Simulation summary

tungsten sulfide (WS2) (P63/mmc), (0001) in-plane biaxial strain of +2%, no out-of-plane cell relaxation; vdW-DF-cx; energy relative to the unstrained cell: 12.79 meV/atom; mean in-plane stress, positive in tension: 5.579 GPa
lithium manganese fluoride (Li2MnF6) (Cmmm); GGA-PBEsol; largest spin moment on one atom: 2.646 μB; energy relative to the P42/mnm order: 98.98 meV/atom
Sn3S2Se (C2/m), +1% uniaxial strain along [001]; rev-vdW-DF2; longest distance from Se to its first shell of neighbours: 3.029 Å; mean transverse strain: -0.304 %
tantalum vanadium nitride (TaVN2) (Pmm2); GGA-PBE; density: 10.90 g/cm³; mean distance to the nearest neighbour: 2.151 Å; lattice constant a: 2.794 Å; lattice constant b: 2.874 Å; lattice constant c: 4.931 Å; mean distance from the V site to its 6 nearest neighbours: 2.147 Å